First-principles data

compound, symmetry, case, theory, remark, result
a-Al₃O₃N, -, "reaction Al-O + NH3 → Al-NH2 + H-O of one molecule with one Al-O bond, at one 1.78 Å bond picked for a low transition state and for a low product, with the attacked Al bonded to 4 O and 1 N, and the leaving O to 3 Al at angles of 131° and 134° to the bond", rev-vdW-DF2 on r2SCAN+rVV10 geometries, "barely checked against measurements; a learned potential made the glass; other bonds change too; probably about 0.2 eV too low, to judge by coupled cluster on molecules; the search is unsure in glasses with a metal; includes the molecule's move from another atom, where it may react more easily; the attacked bond doesn't fully break", activation energy E_a from the lowest-energy pre-reaction state at the bond 0.77 eV
gaseous Ge(O)H2, -, name: dihydridooxogermanium, binary-encounter-Bethe (BEB) theory on G0W0 levels//ωB97X-D3(BJ), not checked against measurements, total electron-impact ionization cross section at 100 eV 5.83 Å²; total electron-impact ionization cross section at 200 eV 4.61 Å²; total electron-impact ionization cross section at 500 eV 2.70 Å²; total electron-impact ionization cross section at 1000 eV 1.63 Å²
non-crystalline In–Ga–Zn oxide with [In]:[Ga]:[Zn] = 5:1:3, -, "O atom (bonded to 1 In, 1 Ga and 2 Zn; 4.00 Å from the defect) at interstitial H (charge -1; as a hydroxyl; nearest metals In at 2.5 Å, In at 2.6 Å, In at 2.6 Å, Ga at 2.7 Å and Zn at 3.0 Å)", HSE06 on r2SCAN geometries, "such values missed their lab check; a learned potential made the glass; it may ionize in a larger cell; metals trap two of the electrons, and in HSE06 such forms are almost never as stable as charge +1", C_Q(¹⁷O) -2.88 MHz
Mo2N, I41/amd, "free-standing 0.85 nm thick (100) film, 4 atomic layers", r²SCAN, this method missed its lab check on elements' work functions, WF 3.96 eV
"4H-SiC(0001̄) with one H on each top C atom, after adsorbing 12.2 O per nm²", -, "reaction H2O(g) → O(surface) + H2(g), 0.98 nm² cell", rev-vdW-DF2//r2SCAN+rVV10, "r2SCAN+rVV10 missed its lab check on metals; a rebuilt layer, which a real surface needn't reach; on the hexagonally stacked one of this polytype's two terraces", "cumulative average reaction energy up to this coverage, starting from zero -0.70 eV"
N vacancy with added O near the interface of SiO2 on Si3N4 (model 2), -, 0.0 Å into the amorphous Si3N4 from interface 1, HISS, one site in one model; its rebonding leaves an atom further out short of a bond; not checked against measurements, "binding energy of O relative to a free O atom (positive if bound), charge state +1 before and after binding 8.12 eV"
Al(CH3CH(CH2)CH3)2(dmap) adsorbed on Al/Cu-terminated θ-CuAl2(101), -, dmap: 1-dimethylamino-2-propoxide, rev-vdW-DF2, this method missed its lab check, "energy of adsorption (negative = exothermic) -1.69 eV; formation energy E_f with respect to solid aluminum and gaseous CH₄, H₂O, NH₃ and H₂ 6.39 eV"
"Zn+Ti co-substituted Al₀.₆₇Sc₀.₃₃N in the zinc blende structure (cation site fractions: Zn 2.08%, Ti 2.08%)", -, "stress-free, one quasi-random Al30Sc16TiZnN48 cell", r2SCAN+rVV10, -, mean atomic charge of Al from Bader analysis 2.48 e; mean atomic charge of Sc from Bader analysis 1.86 e; mean atomic charge of Zn from Bader analysis 1.04 e; mean atomic charge of Ti from Bader analysis 2.02 e; mean atomic charge of N from Bader analysis -2.24 e
Mo at the Σ9 (114)[1-10] symmetric tilt grain boundary in fcc Rh, -, "substituting for Rh, 0.82 solute atoms per nm²", PBEsol + Landauer transport, the same calculation in r2SCAN missed its lab check on pure metals' clean boundaries; may not be converged, ΔRA relative to the clean boundary 0.020 fΩ m²; Sharvin-corrected specific resistance 0.438 fΩ m²; mean electron reflectivity 50.8 %; conductance per area from the Landauer formula 1.159 ×10¹⁵ S/m²
As grain-boundary diffusion in the Σ = 11 (113)[11̄0] symmetric tilt GB of FCC Ir, -, -, r²SCAN, this method missed its lab check, Q = E_f + E_m along [11̄0] (E_f = 0 if no defect must form) 2.56 eV
β-Ga₂O₃, C2/m, "Mo_{Ga} defect, charge +2, spin 1/2, on the Ga site with 6 O at a mean 2.00 Å, about Cs symmetry, nucleus: Mo with 6 O at 1.90 to 2.09 Å, part of the defect and with the most spin", PBEsol on HSE06 geometries, not checked against measurements, quadrupole coupling constant e²qQ/h of ⁹⁵Mo -3.70 MHz
monoclinic HfO2, P21/c, "interstitial W, net spin 0 μB at charge +6 and 1 μB at charge +5", HISS, an unsure charge correction; the host also self-traps holes; such values missed their lab check, "E_em^vert (h⁺ capture, initial q = +5) 0.28 eV; vertical absorption energy for exciting a valence band electron to the defect at charge +6 2.33 eV"
RuAl(110) surface carrying 1.0 Cl atoms per nm² on its terrace, -, "etch step *Ru + *Cl → RuCl(g) (the Ru is an adatom, and takes Cl from the terrace), 1.00 nm² cell", r2SCAN+rVV10, r2SCAN+rVV10's magnetism here may be an artefact; the open-shell product is less sure, ΔZPE of reaction with the products at infinite separation -0.04 eV
non-crystalline In–Ga–Zn oxide with [In]:[Ga]:[Zn] = 1:3:6, -, "Zn atom (with a share of the trapped electrons; neighbours O at 1.93, 2.02 and 2.12 Å; nearest metal Zn at 2.51 Å; 2.54 Å from the defect) at interstitial H (charge -1; as a hydroxyl; nearest metals Zn at 2.5 Å, Ga at 2.5 Å, Zn at 2.5 Å, Ga at 2.7 Å and Zn at 3.0 Å)", r²SCAN, "not checked against measurements; a learned potential made the glass; metals trap two of the electrons, and in HSE06 such forms are almost never as stable as charge +1; includes a lasting rearrangement of the glass; without the cell's charged background, about 0.2 eV higher per unit of positive charge; with the core hole its sign may differ", Zn 1s BE shift (initial state only) vs. mean Zn BE of the defect-free film 0.74 eV; change in the atom's initial-state Zn 1s binding energy on introducing the defect 0.83 eV
β-Si3N4(0001) with 6.0 NH2 and 6.0 NH per nm², -, "band of the Si-N stretch of NH2 bonded to Si (mixed with the motion of the slab's own bonds; 6 modes per cell) at the reacting site before the step N-H* + HfBr4 → N-HfBr3* + HBr, 1.5 nm² cell", r2SCAN+rVV10, such values missed their lab check in r2SCAN+rVV10, "intensity-weighted centroid of the harmonic frequencies 836 cm⁻¹; harmonic freq. (deuterated, H → D) 793 cm⁻¹"
an extra Pt atom in hydrogenated amorphous silicon nitride (SiN:H) with 20% H, -, mean over cells' lowest sites, DD-PBE0 on r2SCAN geometries, not checked against measurements; the glass is a bond-switching model; charge or spin leaves the guest in some cells, (0/-1) acceptor level above the valence band 4.33 eV
amorphous In-Ga-Zn oxide (In:Ga:Zn = 3:2:1), -, "In atom (bonded to 5 O; 3.03 Å from the defect) at interstitial H (charge -1; as a hydroxyl; nearest metals In at 2.5 Å, In at 2.6 Å, Ga at 2.6 Å, In at 2.6 Å and In at 2.8 Å)", r²SCAN, "such values missed their lab check, which had only other elements; a learned potential made the glass; it may ionize in a larger cell; metals trap two of the electrons, and in HSE06 such forms are almost never as stable as charge +1", C_Q(¹¹⁵In) -96 MHz; η (EFG) 0.56
a regular Si-Si bond with added OH near the interface of nitrided SiO2 on Si(001), -, 1.2 Å into the Si from interface 1, r²SCAN, one site in one model; shallow levels aren't counted; a lower structure may be missing, most stable charge state over the full Si bandgap 1 e
non-crystalline In–Ga–Zn oxide with [In]:[Ga]:[Zn] = 1:4:1, -, "O atom (bonded to 1 In, 1 Ga and 2 Zn; 3.43 Å from the defect) at an O vacancy holding one H (charge +1; as H on metal; the missing O was bonded to 2 Ga; nearest metals Ga at 1.8 Å, Ga at 2.4 Å, Zn at 2.7 Å, Ga at 2.9 Å and Zn at 3.0 Å)", LAK on r2SCAN geometries, such values missed their lab check; a learned potential made the glass, C_Q(¹⁷O) -1.82 MHz
reaction Ni(iPr-dad)2* → Ni(CH3CH(CH3)NCHCHNC(CH3)CH3)(iPr-dad)* + H* on Ni(111), -, "iPr-dad: 1,4-diisopropyl-1,4-diazabutadiene", optB88-vdW//rev-vdW-DF2, "the same calculation in rev-vdW-DF2 missed its lab check; the barrier may be far too high, as the path may not begin at the reactant's lowest pose", "intrinsic activation energy of the surface step, from the adsorbed reactant 0.81 eV; E_TS relative to the gas-phase reactant -2.23 eV"
subsurface interstitial F under the Al-terminated γ-TiAl(110) surface, -, "indices of the four-atom cell, the most weakly bound atom of an adsorbed layer of 4.4 F atoms/nm² (3 per cell), with the others left on the surface, most stable site up to 2.15 Å deep", r2SCAN+rVV10 on rescaled rev-vdW-DF2 geometries, the same calculation in rev-vdW-DF2 missed its lab check on pure metals; the slab may have a lower magnetic state, relative energy (on-surface fluorine taken as zero) 2.46 eV
diamond-cubic Ge, -, "Cu_{Ge} defect, at the measured lattice, charge 0, spin 1/2, about Cs symmetry, nucleus: Ge with 4 Ge at 2.44 to 2.45 Å, 3.96 Å from the atom with the most spin, mean of 2 alike", PBEsol on HSE06 geometries, probably depends on the cell's size; sensitive to the k-mesh, atomic spin population (Voronoi partitioning) 0.013 electrons
TiI₄(g) + (4/3) (CH₃)₂NNH₂(g) ⟶ TiN(s) + (4/3) CH₃NCH₂(g) + (1/6) N₂(g) + 4 HI(g), -, -, RPBE//rev-vdW-DF2, "this method missed its lab check, putting depositions too far uphill", "electronic energy of reaction 1.61 eV; ΔG_rxn (200 °C, each gas at 1 bar) -1.08 eV; ΔG_rxn (300 °C, each gas at 1 bar) -1.50 eV; ΔG_rxn (400 °C, each gas at 1 bar) -1.94 eV"
AlH(CH3) adsorbed on Al/Ni-terminated NiAl(110) precovered with 1.2 iPr-dad per nm², -, "1.64 nm² cell, iPr-dad: 1,4-diisopropyl-1,4-diazabutadiene", rev-vdW-DF2, this method missed its lab check on clean surfaces; the clean surface's cell may differ in width, "change in adsorbate binding energy from the clean surface (positive = weakened, negative = strengthened) 0.03 eV"
"substitutionally In-doped MgZnO₂ (Pmc21, 6.25% of Mg sites, 1.3×10²¹ cm⁻³)", -, "ordered alloy, periodic array of neutral dopants, at the undoped r2SCAN lattice, no spin-orbit coupling", r²SCAN, not checked against measurements; the Fermi level is uncertain, electron Fermi energy referenced to the conduction band edge 0.976 eV
α-cristobalite SiO2(101) with 4.9 single silanols per nm², -, "reaction O-WF5* + AlMe3 → O-WMeF4* + AlMe2F (ligand swap with a co-reactant; following O-H* + WF6 → O-WF5* + HF; the grafted W is bonded to one O of the surface), 1.63 nm² cell", transition-state theory on HSE06-D3(BJ)//r2SCAN+rVV10, not checked against measurements; a higher saddle may lie on the way; a lower path may exist, "log rate (base 10, s⁻¹ per free site) with the gas at 1 Torr as the initial state, at 200 °C -1.4; log rate (base 10, s⁻¹ per free site) with the gas at 1 Torr as the initial state, at 300 °C -1.4; log rate (base 10, s⁻¹ per free site) with the gas at 1 Torr as the initial state, at 400 °C -1.4; log10 of the rate constant in s⁻¹ from the adsorbed state at 100 °C -1.6; log10 of the rate constant in s⁻¹ from the adsorbed state at 200 °C 1.1; log10 of the rate constant in s⁻¹ from the adsorbed state at 300 °C 2.9"
amorphous In-Ga oxide (In:Ga = 1:1), -, "In atom (neighbours O at 2.09, 2.14, 2.19, 2.26, 2.34 and 2.52 Å; nearest metal In at 3.13 Å; 2.22 Å from the defect) at an O vacancy (charge +2; the missing O was bonded to 4 In; nearest metals In at 2.1 Å, In at 2.2 Å, In at 2.2 Å, In at 2.2 Å and Ga at 3.4 Å)", r²SCAN, "not checked against measurements; a learned potential made the glass; without the cell's charged background, about 0.2 eV higher per unit of positive charge; with the core hole its sign may differ", In 1s BE shift (initial state only) vs. mean In BE of the defect-free film 0.53 eV; change in the atom's initial-state In 1s binding energy on introducing the defect 0.42 eV
antiferrodistortive TiSrO₃, -, "Ag_{Ti} defect, net spin 1 μB at charge -2 and 0 μB at charge -3", r²SCAN, depends on the cell's size; may include a distortion of the host itself; such energies were too low in their lab check, "vertical optical transition energy for electron ionization at q = -3 1.49 eV; E_em^vert (h⁺ capture, initial q = -3) 0.82 eV"
clean (111) surface of palladium, -, "surface Pd atom (bonded to H and 9 Pd; 0.1 Å above the adsorbate-free surface's top heavy atom; one of 2 alike) beside reacted SiHCl3 (split into Cl3Si (on Pd) and H (on Pd)), coverage 0.95 per nm²", r2SCAN on r2SCAN+rVV10 geometries, other products may be lower, "ground-state partial charge on Pd from Bader analysis 0.01 e; Pd Bader charge (core-hole state, incl. hole charge) 0.20 e"
dissociation of adsorbed CH₃I into adsorbed CH₃ and I on the Co/Si-terminated CoSi₂(110) surface, -, -, harmonic transition-state theory on RPBE//rev-vdW-DF2, -, "log10 of the rate constant of the forward reaction in s⁻¹ at 200 °C 1.0; log10 of the rate constant of the forward reaction in s⁻¹ at 300 °C 3.0; log10 of the rate constant of the forward reaction in s⁻¹ at 400 °C 4.4; base-10 logarithm of the per-site reverse rate constant in s⁻¹ at 300 °C and unit coverages -4.8; log10 γ at 300 °C, γ = reaction probability per gas-surface collision -10.6"
corundum (Al₂O₃), -, "Hf_{Al}–Vac_{O} pair, charge -2, spin 1/2, about C1 symmetry, nucleus: Al with 6 O at 1.79 to 2.00 Å, 3.0 Å from the atom with the most spin", HSE06, -, atomic spin population (Voronoi partitioning) 0.005 electrons; PAW-sphere s spin population of the atom 0.003 electrons; p-orbital spin population in the atom's PAW sphere 0.001 electrons; atomic d spin population ρ_d (PAW sphere) 0.001 electrons
clean (110) surface of tungsten, -, "C atom (bonded to 2 H, O and C; one of 4 alike) of intact adsorbed Si(OEt)4, coverage 0.88 per nm²", r2SCAN ΔSCF on r2SCAN+rVV10 geometries, "its lab check passed, but had no case like this; partly dissociated, with a bond stretched by over 18%; at best metastable, as a reacted form is lower", BE(C 1s) relative to the Fermi edge with single-line experimental calibration 286.55 eV